Simulation summary

Formula; Space group; System; Theory; Remark; Result
GaAl6P3As4; Imm2; neutral aluminum vacancy (site 1 of 6), 28-atom cell, from the pure elements; PET-OMat-S (machine-learned potential); -; formation energy 3.78 eV
manganese dioxide (MnO2); Pnnm; neutral lithium in an interstitial position, 24-atom cell; TM; -; "density of electronic states g(E) within roughly 0.4 eV on either side of the Fermi level 0.183 states/eV per atom; total spin magnetic moment of the cell 0.024 μ_B; largest on-site spin moment 2.524 μ_B"
RbLiSnF6; P312; neutral hydrogen in an interstitial position, 27-atom cell; HSE06 hybrid DFT; -; "computed widest band gap in the vicinity of the Fermi level 4.178 eV; computed highest occupied to lowest unoccupied eigenvalue gap 2.060 eV; total spin magnetic moment of the cell 1 μ_B"
Al6As5Sb; Pmm2; aluminum-site zinc (site 1 of 4), 1 in 12; vdW-DF3-opt1; doubtful: it includes the strain energy of another functional's geometry; substitutional energy 1.04 eV